First-principles data

Crystal, System, Method, Remark, Thermochemical threshold energy at 0 K [eV]
gas-phase dissociative electron attachment e⁻ + AlMe(OH2) → Al(OH2) + CH3⁻, -, ωB97M-V//ωB97X-D3(BJ), not checked against measurements; a structure keeps a stray imaginary mode, 3.04
the gas-phase dissociative ionization e⁻ + W(CO)5(CNMe) → W(CO)5 + CNMe⁺ + 2 e⁻, CNMe: methyl isocyanide, ωB97M-V//ωB97X-D3(BJ), not checked against measurements, 13.54
the gas-phase dissociative electron attachment e⁻ + SO2F → SOF⁻ + O, -, r2SCAN-D4//ωB97X-D3(BJ), not checked against measurements, 2.74
the gas-phase dissociative ionization e⁻ + ZrEtCl → ZrEt + Cl⁺ + 2 e⁻, -, CCSD(T)//ωB97X-D3(BJ), not checked against measurements; a ground state's spin is unsure, 18.07
gas-phase dissociative ionization e⁻ + IrCp(CO)(PH3) → IrCp(PH3) + CO⁺ + 2 e⁻, -, ωB97M-V//ωB97X-D3(BJ), not checked against measurements, 17.09
the gas-phase dissociative ionization e⁻ + SF5Cl → SF5 + Cl⁺ + 2 e⁻, -, PBE0-D3(BJ)//ωB97X-D3(BJ), not checked against measurements, 15.35
gas-phase dissociative electron attachment e⁻ + ScCl2(OMe) → ScCl(OMe) + Cl⁻, -, ωB97M-V//ωB97X-D3(BJ), not checked against measurements, 1.64
dissociative attachment process e + PH₂I → I⁻ + PH₂ in the gas phase, -, CCSD(T)//ωB97X-D3(BJ), not checked against measurements, -0.88
the gas-phase dissociative electron attachment e⁻ + ReO2Cl3 → ReO2Cl2 + Cl⁻, -, ωB97M-V//ωB97X-D3(BJ), not checked against measurements, -1.79
gas-phase dissociative ionization e⁻ + SiMe2I2 → SiMeI2⁺ + CH3 + 2 e⁻, -, r2SCAN-D4//ωB97X-D3(BJ), not checked against measurements, 10.47
dissociative electron capture by gaseous MnCl(CO) to give Mn(CO)⁻ and atomic chlorine, -, r2SCAN-D4//ωB97X-D3(BJ), not checked against measurements, 4.07
ion-pair production in the gas phase (e + SnCl(NH₂)₂ → Sn(NH₂)₂⁺ + Cl⁻ + e), -, ωB97M-V//ωB97X-D3(BJ), not checked against measurements, 6.97
the gas-phase ion-pair formation e⁻ + Si(OH)(OtBu)2 → Si(OtBu)2⁺ + OH⁻ + e⁻, -, PBE0-D3(BJ)//ωB97X-D3(BJ), not checked against measurements, 9.61
ionizing collision of an electron with a free FeI₂(CO)₃ molecule producing FeI(CO)₃ + I⁺ + 2e, -, r2SCAN-D4//ωB97X-D3(BJ), "not checked against measurements; includes a large, rough spin-orbit shift; a ground state's spin is unsure", 11.74
the gas-phase dissociative electron attachment e⁻ + Ti(SMe)4 → Ti(SMe)3⁻ (rearranged) + SMe, -, r2SCAN-D4//ωB97X-D3(BJ), not checked against measurements, 1.92
ReO₂Br⁺ formation from gas-phase ReO₃Br (e⁻ + ReO₃Br → ReO₂Br⁺ + O + 2e⁻), -, B2GP-PLYP-D3(BJ)//ωB97X-D3(BJ), not checked against measurements, 15.68
the gas-phase dissociative ionization e⁻ + InH(NH3) → In(NH3)⁺ + H + 2 e⁻, -, ωB97M-V//ωB97X-D3(BJ), not checked against measurements, 7.52
gas-phase dissociative ionization e⁻ + MoMe6 → MoMe5⁺ (rearranged) + CH3 + 2 e⁻, -, r2SCAN-D4//ωB97X-D3(BJ), not checked against measurements, 7.35
the gas-phase dissociative electron attachment e⁻ + LaH2(OH) → LaH2 + OH⁻, -, B2GP-PLYP-D3(BJ)//ωB97X-D3(BJ), not checked against measurements, 3.68
ionizing collision of an electron with a free PF₃ molecule producing PF₂ + F⁺ + 2e, -, r2SCAN-D4//ωB97X-D3(BJ), not checked against measurements, 23.04
gas-phase dissociative ionization e⁻ + SnH3(NHMe) → SnH2(NHMe) + H⁺ + 2 e⁻, -, ωB97M-V//ωB97X-D3(BJ), not checked against measurements, 16.50
GeI⁺ formation from gas-phase GeOI (e⁻ + GeOI → GeI⁺ + O + 2e⁻), -, PBE0-D3(BJ)//ωB97X-D3(BJ), not checked against measurements, 11.31
the gas-phase dissociative electron attachment e⁻ + TeMe(NHMe) → TeMe + NHMe⁻, -, CCSD(T)//ωB97X-D3(BJ), not checked against measurements, 1.53
gas-phase dissociative ionization e⁻ + Ru(allyl)Br(CO) → Ru(allyl)(CO)⁺ + Br + 2 e⁻, -, B2GP-PLYP-D3(BJ)//ωB97X-D3(BJ), not checked against measurements, 10.61